trigonal W₂C in P3̄1m, trigonal, (101̄0) face / DFT (r2SCAN) / work function: 4.23 eV; vs observed: W2C (phase not stated): work function 4.58 eV (Richardson value, A = 190 A/cm2K2, thermionic emission)
orthorhombic Cd₄Se₃S in Pmn2₁, orthorhombic, gap: HSE06, wavelength: 248, period: 100, width: 30, height: 300 / Meep, on r2SCAN+rVV10 with the gap of HSE06 (remark: a lower bound) / wire-grid extinction ratio at 248 nm: 62.0 dB
tetragonal ZrSiO₄ in I4₁/amd, tetragonal / Boltzmann equation in r2SCAN / share of the lattice thermal conductivity that is tunnelling between modes at 300 K by the Boltzmann equation in r2SCAN: 1.66 % / ratio of the lattice thermal conductivity in r2SCAN at 300 K in the best direction to that in the worst: 1.2 / lattice thermal conductivity in r2SCAN at 300 K in the worst direction: 20.2 W/(m K) / mean width of the phonons, as a share of their frequency, in r2SCAN at 300 K: 0.9 % / mean lattice thermal conductivity at 300 K by the Boltzmann equation in r2SCAN: 21.52 W/(m K); vs observed: thermal conductivity 5.02 W/(m K) (zircon, ceramic, 298 K)
monoclinic AgCd₂AlSe₂S₂ in Cm, monoclinic / hybrid DFT (HSE06) / calculated band gap: 1.57 eV